DFT results

Zr4C2TeSe [P-6m2, no. 187], (11-20) surface plane, thickness t = 5.2 Å / r²SCAN / mean distance to the closest neighbouring atom: 2.392 Å / film thickness measured between the outermost atomic centers: 4.709 Å / separation of the closest pair of atoms: 2.187 Å
Sn3Sb2As [I4/mmm], (001) surface, 17.9 Å film / r2SCAN+SOC / computed energy gap: 0.00 eV
Ge5Si [P-1, no. 2], Ga_Ge defect (site 5 of 5), 1 in every 20 substituted / GFN1-xTB (tight binding) / computed ε(lowest unoccupied) − ε(highest occupied): 0.000 eV
GaPtSc [Pnma, no. 62] / OFR2 / DOS within ~0.4 eV of E_F: 0.518 states/eV per atom